rev-vdW-DF2 predicts that surface-bound MoO2(NH2)Br on (001)-oriented, Mo/N-terminated beta-phase Mo2N has a shortest Mo(adsorbate)–Mo(surface) bond length of 2.70 Å, a minimum adsorbate–surface Br–Mo distance of 2.63 Å, a minimum adsorbate–surface N–Mo distance of 2.16 Å, a minimum adsorbate–surface O–Mo distance of 1.99 Å, an intramolecular Mo–Br bond length of the adsorbed species of 2.69 Å and an intramolecular Mo–N bond length of the adsorbed species of 2.17 Å.

rev-vdW-DF2 predicts that MoO2I2 on Mo(110) has a shortest Mo(adsorbate)–Mo(surface) bond length of 2.50 Å, a minimum adsorbate–surface I–Mo distance of 2.91 Å, a minimum adsorbate–surface O–Mo distance of 2.10 Å, a r_max(Mo–I), adsorbate-internal bonds of 2.87 Å and an intramolecular Mo–O bond length of the adsorbed species of 2.14 Å.